Relaxed structures from a DFT study of B on Si's site next to S on C's site in SiC (P63mc)

They can include metastable forms and reference structures, such as a clean host or a free molecule. Learned potentials proposed many of the starting structures, and made any amorphous part.

A periodic cell (BC199SSi199, charge +1), relaxed in HSE06:
400
Lattice="15.3638 0 0 -7.6819 13.3055 0 0 0 20.1123" pbc="T T T"
Si 12.29 0.001 -0.002
Si -1.537 2.662 -0.002
Si 7.682 2.661 -0.001
Si 10.755 2.661 -0.001
Si -3.073 5.323 -0.002
Si 0 5.323 -0.001
Si 3.073 5.323 -0.001
Si 6.146 5.322 -0.001
Si 9.219 5.322 -0.001
Si 1.536 7.984 -0.001
Si 4.609 7.983 -0.001
Si 3.072 10.645 -0.001
C -0.002 0.001 1.882
C 3.073 0.002 1.881
C 6.147 0.001 1.882
C 9.217 0 1.886
C 12.29 0.001 1.885
C -1.537 2.662 1.885
C 1.535 2.663 1.883
C 4.611 2.662 1.884
C 7.682 2.661 1.887
C 10.754 2.662 1.886
C -3.073 5.323 1.886
C -0.001 5.323 1.886
C 3.073 5.323 1.886
C 6.146 5.322 1.886
C 9.219 5.323 1.887
C -4.609 7.982 1.882
C -1.537 7.982 1.882
C 1.536 7.984 1.887
C 4.609 7.983 1.886
C 7.683 7.982 1.884
C -6.147 10.644 1.881
C -3.072 10.644 1.881
C 0.001 10.646 1.882
C 3.072 10.645 1.886
C 6.144 10.645 1.883
Si -0.001 1.776 2.51
Si 3.072 1.779 2.503
Si 6.146 1.773 2.514
Si 9.218 1.774 2.514
Si 12.29 1.775 2.513
Si -1.537 4.436 2.513
Si 1.535 4.437 2.511
Si 4.609 4.436 2.512
Si 7.683 4.435 2.514
Si 10.755 4.436 2.514
Si -3.072 7.097 2.513
Si -0.001 7.097 2.514
Si 3.072 7.097 2.513
Si 6.145 7.096 2.512
Si 9.22 7.096 2.514
Si -4.609 9.755 2.502
Si -1.532 9.755 2.503
Si 1.536 9.758 2.514
Si 4.607 9.757 2.511
Si 7.677 9.755 2.503
Si -6.148 12.42 2.501
Si -3.07 12.42 2.502
Si 0 12.418 2.513
Si 3.072 12.419 2.513
Si 6.144 12.419 2.51
C -0.001 1.775 4.405
C 3.072 1.785 4.396
C 6.145 1.77 4.411
C 9.218 1.774 4.407
C 12.29 1.775 4.406
C -1.537 4.437 4.406
C 1.535 4.438 4.405
C 4.609 4.436 4.405
C 7.683 4.435 4.408
C 10.755 4.436 4.407
C -3.073 7.099 4.409
C -0.002 7.098 4.408
C 3.072 7.097 4.406
C 6.145 7.096 4.405
C 9.221 7.099 4.411
C -4.61 9.757 4.397
C -1.528 9.753 4.394
C 1.534 9.758 4.408
C 4.606 9.757 4.405
C 7.672 9.753 4.396
C -6.148 12.42 4.397
C -3.072 12.42 4.397
C -0.002 12.418 4.409
C 3.071 12.419 4.406
C 6.144 12.419 4.405
Si 3.073 0.016 4.986
Si 9.218 0 5.027
Si 12.288 0.002 5.025
Si 15.359 0.003 5.019
Si -1.539 2.663 5.025
Si 1.533 2.667 5.021
Si 4.611 2.665 5.022
Si 7.683 2.66 5.028
Si 10.754 2.662 5.026
Si -3.073 5.323 5.027
Si -0.002 5.325 5.026
Si 3.072 5.324 5.025
Si 6.146 5.322 5.025
Si 9.22 5.322 5.028
Si -4.604 7.985 5.032
Si -1.537 7.984 5.031
Si 1.536 7.984 5.027
Si 4.608 7.983 5.025
Si 7.68 7.98 5.022
Si -3.058 10.636 4.986
Si 0 10.645 5.031
Si 3.07 10.645 5.026
Si 6.139 10.645 5.021
Si 9.205 10.637 4.986
Si -1.535 13.301 5.032
C -0.002 0.002 6.915
C 3.071 0.018 6.889
C 9.216 -0.001 6.914
C 12.289 0.001 6.913
C -1.538 2.663 6.913
C 1.535 2.665 6.911
C 4.608 2.663 6.912
C 7.681 2.658 6.917
C 10.754 2.662 6.913
C -3.073 5.326 6.914
C -0.002 5.326 6.914
C 3.072 5.323 6.913
C 6.145 5.323 6.912
C 9.221 5.325 6.917
C -4.6 7.994 6.932
C -1.539 7.991 6.921
C 1.537 7.983 6.914
C 4.608 7.983 6.913
C 7.68 7.984 6.912
C -3.061 10.638 6.872
C -0.008 10.643 6.921
C 3.068 10.644 6.914
C 6.142 10.644 6.911
C 9.202 10.638 6.889
C -1.541 13.293 6.931
Si -4.604 11.529 7.29
Si 1.527 0.898 7.529
Si 4.617 0.895 7.535
Si 7.681 0.882 7.546
Si 10.751 0.888 7.542
Si 13.82 0.892 7.541
Si 9.219 3.548 7.543
Si -0.005 3.555 7.539
Si 3.072 3.553 7.54
Si 6.148 3.55 7.54
Si 12.288 3.551 7.542
Si -1.538 6.215 7.544
Si 1.536 6.211 7.542
Si 4.609 6.21 7.541
Si 7.682 6.206 7.54
Si 10.758 6.213 7.546
Si 0.004 8.868 7.549
Si 3.071 8.87 7.542
Si 6.141 8.868 7.54
Si 9.215 8.86 7.535
Si 1.531 11.531 7.544
Si 4.601 11.533 7.539
Si 7.668 11.534 7.529
Si -3.061 8.889 7.577
Si -1.546 11.512 7.577
C 1.52 0.907 9.43
C 4.621 0.91 9.434
C 7.667 0.868 9.437
C 10.749 0.888 9.434
C 13.824 0.889 9.433
C 9.218 3.549 9.435
C -0.009 3.559 9.432
C 3.073 3.552 9.434
C 6.152 3.554 9.432
C 12.288 3.553 9.434
C -1.541 6.22 9.435
C 1.537 6.209 9.435
C 4.61 6.209 9.434
C 7.681 6.201 9.432
C 10.764 6.232 9.437
C 9.204 8.849 9.434
C 0.01 8.865 9.438
C 3.073 8.87 9.435
C 6.143 8.869 9.434
C 1.525 11.53 9.435
C 4.595 11.534 9.432
C 7.657 11.535 9.43
C -3.039 8.974 9.49
S -4.494 11.465 9.475
C -1.609 11.45 9.49
Si 12.282 0.003 10.057
Si 15.349 0.009 10.065
Si 3.073 0.229 10.139
Si 1.523 2.697 10.06
Si 4.623 2.692 10.06
Si 7.681 2.653 10.057
Si 10.753 2.662 10.057
Si 13.821 2.667 10.057
Si -3.071 5.328 10.057
Si -0.005 5.335 10.057
Si 3.072 5.328 10.058
Si 6.146 5.322 10.058
Si 9.225 5.328 10.057
Si -4.573 8.013 10.068
Si -1.531 7.995 10.063
Si 1.54 7.982 10.059
Si 4.604 7.981 10.058
Si 7.663 7.956 10.061
Si 9.02 10.53 10.139
Si -0.007 10.634 10.063
Si 3.06 10.642 10.057
Si 6.108 10.639 10.06
Si -1.544 13.26 10.068
Si 1.532 13.302 10.057
B -2.812 10.494 10.172
C -3.039 10.625 11.835
C 6.15 0 11.943
C 9.219 -0.001 11.942
C 12.29 0 11.941
C 15.361 0.002 11.942
C -1.537 2.662 11.941
C 1.537 2.664 11.944
C 4.611 2.665 11.944
C 7.682 2.66 11.941
C 10.755 2.661 11.942
C -3.072 5.322 11.942
C 0.001 5.322 11.942
C 3.074 5.322 11.943
C 6.147 5.322 11.942
C 9.22 5.323 11.941
C -4.607 7.98 11.943
C -1.528 7.978 11.946
C 1.54 7.981 11.944
C 4.61 7.982 11.943
C 7.68 7.98 11.944
C 0.009 10.64 11.946
C 3.073 10.644 11.942
C 6.143 10.643 11.944
C 3.073 0.013 11.964
C 9.208 10.638 11.964
Si -4.573 9.753 12.542
Si -3.051 12.389 12.542
Si -0.004 1.78 12.576
Si 3.076 1.798 12.598
Si 6.149 1.773 12.573
Si 9.219 1.773 12.572
Si 12.289 1.775 12.573
Si -1.536 4.437 12.573
Si 1.536 4.442 12.575
Si 4.611 4.44 12.576
Si 7.684 4.434 12.571
Si 10.756 4.435 12.572
Si -3.065 7.094 12.572
Si 0.004 7.095 12.575
Si 3.073 7.096 12.575
Si 6.142 7.092 12.576
Si 9.221 7.094 12.573
Si 7.663 9.743 12.598
Si -1.529 9.754 12.564
Si 1.54 9.754 12.575
Si 4.603 9.755 12.576
Si -6.157 12.425 12.579
Si 0.006 12.413 12.572
Si 3.071 12.417 12.573
Si 6.138 12.419 12.576
C -4.6 9.762 14.441
C -3.072 12.408 14.441
C 0.001 1.774 14.463
C 3.074 1.777 14.474
C 6.145 1.773 14.462
C 9.219 1.774 14.462
C 12.292 1.774 14.463
C -1.535 4.435 14.463
C 1.537 4.436 14.464
C 4.61 4.435 14.465
C 7.683 4.435 14.462
C 10.756 4.435 14.462
C -3.07 7.095 14.461
C 0.003 7.095 14.465
C 3.074 7.095 14.465
C 6.146 7.095 14.465
C 9.219 7.097 14.462
C -1.536 9.757 14.457
C 1.539 9.756 14.465
C 4.609 9.757 14.464
C 7.68 9.755 14.474
C -6.146 12.419 14.459
C 0.002 12.417 14.461
C 3.074 12.418 14.463
C 6.146 12.418 14.463
Si -0.002 0.001 15.086
Si 9.219 0 15.084
Si 12.29 0.001 15.086
Si -1.537 2.662 15.086
Si 1.535 2.664 15.091
Si 4.614 2.663 15.09
Si 7.683 2.66 15.084
Si 10.755 2.661 15.085
Si -3.072 5.322 15.084
Si 0 5.323 15.087
Si 3.074 5.323 15.088
Si 6.148 5.321 15.087
Si 9.22 5.322 15.084
Si -4.605 7.985 15.076
Si -1.534 7.983 15.082
Si 1.538 7.983 15.087
Si 4.609 7.982 15.088
Si 7.683 7.978 15.09
Si -6.139 10.642 15.079
Si -3.068 10.642 15.08
Si 0.001 10.643 15.082
Si 3.072 10.644 15.087
Si 6.142 10.645 15.091
Si -4.604 13.301 15.079
Si -1.536 13.301 15.076
C 0.001 0 16.969
C 9.219 0 16.969
C 12.291 0 16.97
C -1.536 2.661 16.97
C 1.536 2.662 16.972
C 4.611 2.662 16.972
C 7.682 2.661 16.969
C 10.755 2.661 16.97
C -3.072 5.322 16.969
C 0.001 5.322 16.971
C 3.074 5.322 16.972
C 6.147 5.322 16.971
C 9.219 5.322 16.969
C -4.608 7.985 16.963
C -1.535 7.983 16.968
C 1.538 7.983 16.971
C 4.61 7.983 16.972
C 7.682 7.982 16.972
C -6.143 10.643 16.964
C -3.072 10.644 16.965
C 0.001 10.644 16.968
C 3.074 10.644 16.971
C 6.145 10.644 16.972
C -4.607 13.304 16.964
C -1.538 13.304 16.963
Si 1.538 0.887 17.596
Si 4.611 0.886 17.596
Si 7.682 0.886 17.595
Si 10.754 0.887 17.599
Si 13.827 0.887 17.598
Si -0.001 3.549 17.6
Si 3.074 3.549 17.6
Si 6.147 3.548 17.6
Si 9.219 3.548 17.599
Si 12.291 3.549 17.599
Si -1.536 6.209 17.598
Si 1.537 6.209 17.6
Si 4.61 6.209 17.6
Si 7.683 6.208 17.6
Si 10.755 6.21 17.595
Si -3.071 8.87 17.595
Si 0.001 8.87 17.598
Si 3.073 8.87 17.6
Si 6.146 8.869 17.6
Si 9.22 8.869 17.596
Si -4.607 11.53 17.595
Si -1.535 11.531 17.595
Si 1.537 11.531 17.598
Si 4.608 11.532 17.6
Si 7.683 11.531 17.596
C 1.537 0.887 19.487
C 4.61 0.887 19.488
C 7.682 0.887 19.488
C 10.754 0.887 19.491
C 13.827 0.887 19.489
C -0.001 3.549 19.491
C 3.073 3.548 19.491
C 6.147 3.548 19.491
C 9.218 3.548 19.491
C 12.291 3.549 19.491
C -1.536 6.209 19.489
C 1.537 6.209 19.492
C 4.61 6.209 19.491
C 7.682 6.208 19.491
C 10.755 6.209 19.488
C -3.072 8.87 19.487
C 0 8.87 19.49
C 3.073 8.87 19.492
C 6.146 8.87 19.491
C 9.219 8.87 19.488
C -4.609 11.531 19.487
C -1.536 11.532 19.487
C 1.537 11.532 19.489
C 4.609 11.532 19.491
C 7.682 11.531 19.487
Si -0.001 0.001 20.107
Si 3.073 0 20.106
Si 6.147 0 20.107
Si 9.218 0 20.11
Si 1.536 2.662 20.108
Si 4.611 2.661 20.109
Si -4.608 7.982 20.107
Si -1.536 7.982 20.108
Si 7.683 7.982 20.109
Si -6.145 10.644 20.106
Si -3.072 10.644 20.106
Si 0.001 10.645 20.108
Si 6.145 10.645 20.108

A periodic cell (BC199SSi199, net moment 1 μB), relaxed in HSE06:
400
Lattice="15.3638 0 0 -7.6819 13.3055 0 0 0 20.1123" pbc="T T T"
Si 3.073 0 0
Si 6.145 0 0
Si 9.218 0 0.001
Si 12.291 0.001 0
Si 4.609 2.661 0
Si 7.682 2.661 0.001
Si 10.755 2.661 0
Si 6.146 5.323 0
Si 9.218 5.323 0
Si -4.61 7.983 0
Si -1.536 7.983 0
Si 1.536 7.983 0
Si 4.61 7.983 -0.001
Si 7.682 7.983 -0.001
Si -6.145 10.644 0
Si -3.073 10.645 0.001
Si 0 10.644 0.001
Si 3.073 10.645 0
Si 6.146 10.644 -0.001
C 3.072 0.001 1.885
C 6.145 0 1.886
C 9.219 0 1.886
C 12.291 0.001 1.885
C -1.536 2.661 1.879
C 1.536 2.661 1.879
C 4.608 2.661 1.885
C 7.682 2.661 1.886
C 10.755 2.661 1.886
C -3.074 5.323 1.882
C 0 5.322 1.879
C 3.074 5.323 1.881
C 6.146 5.323 1.885
C 9.218 5.323 1.885
C -4.609 7.983 1.885
C -1.536 7.983 1.886
C 1.536 7.983 1.885
C 4.61 7.984 1.885
C 7.682 7.983 1.885
C -6.146 10.644 1.885
C -3.073 10.644 1.887
C 0 10.644 1.886
C 3.073 10.645 1.886
C 6.146 10.644 1.885
C -7.682 13.304 1.881
Si 0 1.774 2.506
Si 3.07 1.776 2.514
Si 6.145 1.775 2.515
Si 9.219 1.775 2.515
Si 12.294 1.776 2.514
Si -1.537 4.436 2.507
Si 1.537 4.435 2.506
Si 4.609 4.435 2.513
Si 7.682 4.435 2.514
Si 10.755 4.436 2.513
Si -3.073 7.096 2.513
Si 0 7.093 2.514
Si 3.073 7.096 2.512
Si 6.146 7.096 2.514
Si 9.218 7.096 2.514
Si -4.609 9.758 2.514
Si -1.536 9.757 2.515
Si 1.536 9.757 2.515
Si 4.609 9.757 2.514
Si 7.682 9.758 2.514
Si -6.146 12.419 2.513
Si -3.074 12.419 2.515
Si 0 12.419 2.514
Si 3.073 12.419 2.515
Si 6.146 12.418 2.512
C 0 1.772 4.391
C 3.068 1.777 4.406
C 6.144 1.775 4.406
C 9.22 1.775 4.407
C 12.296 1.777 4.407
C -1.538 4.436 4.392
C 1.538 4.436 4.391
C 4.609 4.436 4.404
C 7.682 4.436 4.406
C 10.755 4.436 4.405
C -3.073 7.096 4.405
C 0 7.09 4.407
C 3.073 7.097 4.403
C 6.146 7.096 4.406
C 9.218 7.096 4.406
C -4.609 9.757 4.406
C -1.536 9.756 4.407
C 1.536 9.756 4.407
C 4.609 9.757 4.405
C 7.682 9.758 4.406
C -6.146 12.418 4.404
C -3.074 12.419 4.406
C 0.001 12.418 4.405
C 3.074 12.42 4.407
C 6.145 12.418 4.403
Si -0.001 0.002 5.019
Si 3.07 0.004 5.027
Si 6.145 0 5.025
Si 9.219 0 5.026
Si 12.294 0.004 5.025
Si -1.525 2.667 5.024
Si 1.526 2.667 5.025
Si 4.604 2.661 5.027
Si 7.681 2.661 5.027
Si 10.759 2.661 5.026
Si -3.07 5.321 5.022
Si 0.001 5.31 5.024
Si 3.071 5.322 5.019
Si 6.145 5.322 5.027
Si 9.219 5.322 5.026
Si -4.609 7.983 5.026
Si -1.534 7.979 5.026
Si 1.534 7.979 5.025
Si 4.609 7.983 5.025
Si 7.682 7.984 5.027
Si -6.146 10.646 5.027
Si -3.073 10.645 5.027
Si 0 10.644 5.026
Si 3.073 10.644 5.025
Si 6.146 10.645 5.025
C 3.061 0.018 6.912
C 6.145 0.001 6.909
C 9.22 0.001 6.913
C 12.303 0.017 6.912
C 15.362 -0.001 6.907
C -1.434 2.72 6.91
C 1.435 2.72 6.909
C 4.588 2.663 6.912
C 7.681 2.661 6.912
C 10.776 2.663 6.913
C 0 5.204 6.91
C -3.072 5.322 6.913
C 3.072 5.324 6.907
C 6.144 5.321 6.913
C 9.22 5.322 6.913
C -4.609 7.982 6.913
C -1.528 7.964 6.913
C 1.527 7.964 6.912
C 4.608 7.982 6.912
C 7.682 7.983 6.913
C -6.146 10.646 6.913
C -3.073 10.645 6.912
C 0 10.642 6.913
C 3.073 10.644 6.912
C 6.146 10.646 6.912
B 0.001 3.548 7.238
Si 1.511 0.923 7.522
Si 4.606 0.889 7.538
Si 7.681 0.887 7.541
Si 10.759 0.89 7.538
Si 13.851 0.924 7.521
Si 6.136 3.547 7.544
Si 9.225 3.548 7.539
Si 12.335 3.549 7.522
Si 3.029 3.552 7.522
Si -1.515 6.171 7.522
Si 1.516 6.171 7.521
Si 4.606 6.207 7.54
Si 7.681 6.208 7.541
Si 10.756 6.208 7.54
Si -3.07 8.865 7.539
Si 0 8.865 7.538
Si 3.069 8.863 7.538
Si 6.145 8.871 7.541
Si 9.219 8.872 7.541
Si -4.613 11.54 7.544
Si -1.537 11.532 7.541
Si 1.537 11.531 7.54
Si 4.614 11.538 7.538
Si 7.682 11.535 7.54
S 0.029 3.532 9.313
C 1.537 0.845 9.419
C 4.62 0.881 9.427
C 7.683 0.887 9.433
C 10.751 0.885 9.433
C 13.815 0.865 9.43
C 6.152 3.546 9.435
C 3.109 3.569 9.419
C 9.21 3.55 9.431
C 12.265 3.552 9.43
C -1.552 6.231 9.43
C 1.55 6.231 9.43
C 4.61 6.211 9.433
C 7.681 6.21 9.433
C 10.754 6.21 9.434
C -3.078 8.876 9.431
C 0 8.875 9.433
C 3.078 8.876 9.431
C 6.146 8.87 9.433
C 9.217 8.871 9.433
C -4.604 11.527 9.435
C -1.536 11.531 9.433
C 1.537 11.531 9.433
C 4.607 11.524 9.431
C 7.681 11.53 9.433
Si 9.213 -0.001 10.056
Si 4.619 2.647 10.066
Si 13.638 2.552 10.13
Si 7.679 2.661 10.054
Si 10.726 2.657 10.055
Si 3.081 5.327 10.06
Si 6.146 5.32 10.055
Si 9.214 5.323 10.055
Si 12.283 5.327 10.061
Si -0.001 5.541 10.13
Si -4.612 7.986 10.055
Si -1.547 8.01 10.055
Si 1.546 8.008 10.056
Si 4.613 7.983 10.055
Si 7.681 7.984 10.054
Si -6.143 10.645 10.055
Si -3.074 10.647 10.054
Si -0.001 10.65 10.056
Si 3.072 10.645 10.054
Si 6.147 10.642 10.055
Si -4.592 13.304 10.066
Si -1.533 13.304 10.054
Si 4.592 13.285 10.056
Si 7.682 13.296 10.06
Si 1.843 2.484 10.184
C 0 0.001 11.944
C 6.145 0.001 11.943
C 9.218 -0.001 11.942
C 4.624 2.667 11.95
C 7.684 2.661 11.941
C 10.75 2.66 11.942
C -3.074 5.323 11.943
C 3.072 5.322 11.944
C 6.146 5.324 11.941
C 9.217 5.322 11.941
C -4.61 7.985 11.941
C -1.538 7.988 11.942
C 1.539 7.988 11.943
C 4.609 7.984 11.941
C 7.681 7.984 11.941
C -3.071 10.643 11.941
C 0.001 10.646 11.942
C 3.073 10.645 11.941
C 6.145 10.645 11.941
C 9.217 10.643 11.941
C -4.607 13.29 11.95
C 4.606 13.301 11.943
C 1.531 2.664 11.986
C 13.815 2.655 11.962
C -0.001 5.336 11.962
Si -0.001 1.771 12.583
Si 3.092 1.763 12.558
Si 6.15 1.777 12.575
Si 9.213 1.773 12.572
Si 12.269 1.762 12.587
Si -1.542 4.438 12.578
Si 1.538 4.438 12.583
Si 4.617 4.433 12.575
Si 7.678 4.433 12.57
Si 10.749 4.436 12.572
Si -3.076 7.101 12.572
Si 0 7.121 12.587
Si 3.075 7.099 12.572
Si 6.146 7.097 12.568
Si 9.217 7.097 12.57
Si -4.609 9.761 12.57
Si -1.538 9.763 12.572
Si 1.537 9.762 12.573
Si 4.609 9.758 12.571
Si 7.682 9.757 12.568
Si -6.14 12.413 12.575
Si -3.073 12.414 12.575
Si -0.002 12.42 12.571
Si 3.069 12.416 12.573
Si 6.145 12.415 12.572
C -0.002 1.772 14.467
C 3.079 1.771 14.462
C 6.148 1.773 14.466
C 9.218 1.774 14.464
C 12.287 1.772 14.47
C -1.536 4.435 14.463
C 1.537 4.438 14.467
C 4.609 4.436 14.465
C 7.681 4.435 14.462
C 10.754 4.435 14.463
C -3.073 7.097 14.463
C -0.001 7.101 14.47
C 3.072 7.097 14.463
C 6.145 7.097 14.461
C 9.218 7.096 14.462
C -4.609 9.758 14.462
C -1.536 9.758 14.464
C 1.536 9.759 14.464
C 4.609 9.758 14.462
C 7.682 9.758 14.461
C -6.146 12.419 14.465
C -3.07 12.417 14.466
C 0 12.418 14.463
C 3.072 12.418 14.464
C 6.144 12.418 14.463
Si 3.075 0 15.084
Si 6.146 0 15.087
Si 9.217 0 15.085
Si -1.537 2.66 15.087
Si 1.542 2.658 15.082
Si 4.61 2.659 15.084
Si 7.681 2.661 15.085
Si 10.75 2.662 15.088
Si -3.075 5.323 15.085
Si 0.001 5.323 15.087
Si 3.075 5.324 15.088
Si 6.145 5.322 15.084
Si 9.216 5.323 15.084
Si -4.61 7.985 15.084
Si -1.539 7.987 15.088
Si 1.539 7.986 15.088
Si 4.61 7.984 15.084
Si 7.681 7.984 15.083
Si -6.146 10.645 15.084
Si -3.073 10.645 15.085
Si 0 10.646 15.085
Si 3.073 10.644 15.085
Si 6.146 10.644 15.084
Si 4.608 13.302 15.088
Si 7.682 13.303 15.088
C 0 -0.001 16.972
C 3.073 -0.001 16.971
C 6.146 0 16.973
C 9.218 0 16.971
C 12.29 -0.001 16.972
C -1.537 2.661 16.97
C 1.537 2.661 16.968
C 4.61 2.661 16.971
C 7.682 2.661 16.971
C 10.754 2.662 16.972
C -3.073 5.322 16.97
C 0 5.323 16.97
C 3.073 5.323 16.972
C 6.146 5.323 16.97
C 9.218 5.322 16.97
C -4.609 7.984 16.97
C -1.537 7.984 16.972
C 1.537 7.984 16.972
C 4.609 7.984 16.97
C 7.682 7.983 16.969
C -6.145 10.644 16.97
C -3.073 10.644 16.971
C 0 10.645 16.971
C 3.073 10.645 16.971
C 6.145 10.644 16.97
Si 1.537 0.886 17.598
Si 4.609 0.887 17.6
Si 7.682 0.887 17.601
Si 10.754 0.887 17.6
Si 13.827 0.886 17.599
Si 0.001 3.548 17.597
Si 3.074 3.548 17.598
Si 6.146 3.548 17.6
Si 9.217 3.549 17.6
Si 12.29 3.549 17.599
Si -1.537 6.21 17.599
Si 1.537 6.21 17.599
Si 4.61 6.21 17.599
Si 7.682 6.21 17.599
Si 10.754 6.21 17.598
Si -3.074 8.871 17.601
Si 0 8.871 17.6
Si 3.074 8.871 17.6
Si 6.146 8.87 17.599
Si 9.218 8.87 17.599
Si -4.609 11.531 17.6
Si -1.537 11.532 17.601
Si 1.536 11.532 17.6
Si 4.609 11.531 17.6
Si 7.682 11.53 17.599
C 1.537 0.887 19.489
C 4.609 0.887 19.491
C 7.682 0.887 19.492
C 10.754 0.887 19.491
C 13.827 0.887 19.489
C 0 3.548 19.487
C 3.073 3.548 19.489
C 6.146 3.548 19.491
C 9.218 3.549 19.492
C 12.29 3.549 19.489
C -1.537 6.21 19.489
C 1.537 6.21 19.489
C 4.61 6.21 19.49
C 7.682 6.21 19.49
C 10.754 6.21 19.489
C -3.073 8.87 19.492
C 0 8.871 19.491
C 3.073 8.871 19.491
C 6.146 8.87 19.49
C 9.218 8.87 19.49
C -4.609 11.531 19.491
C -1.536 11.531 19.492
C 1.536 11.532 19.492
C 4.609 11.531 19.491
C 7.682 11.53 19.49
Si 0 -0.001 20.109
Si -1.537 2.661 20.109
Si 1.537 2.661 20.108
Si -3.074 5.323 20.11
Si 0 5.322 20.109
Si 3.074 5.323 20.109
